Crystal	Case	Functional	Remark	Quadrupole coupling C_Q of ¹⁷O [MHz]	Field-gradient asymmetry η
amorphous InGaZnO4	O atom (bonded to 1 In, 1 Ga and 1 Zn; 3.38 Å from the defect) at an O vacancy (charge 0; the missing O was bonded to 1 In and 2 Ga; nearest metals Ga at 1.9 Å, In at 2.2 Å, Ga at 3.0 Å, In at 3.0 Å and Zn at 3.5 Å)	DFT-r2SCAN	such values missed their lab check; a learned potential made the glass; includes a lasting rearrangement of the glass; the sign means little, as η is near 1	-4.56	0.98